| Formula | Space group | System | Method | Lattice constant a [Å] | Lattice constant b [Å] | Lattice constant c [Å] | Density [g/cm³] | Mean distance to the nearest neighbour [Å] | Shortest distance from N to its first shell of neighbours [Å] |
|---|---|---|---|---|---|---|---|---|---|
| monoclinic In₂GaAlN₄ | No. 8 | +2.25% uniaxial deformation along [100] | DFT-PBE | 12.64 | 3.347 | 5.871 | 5.825 | 1.996 | 1.935 |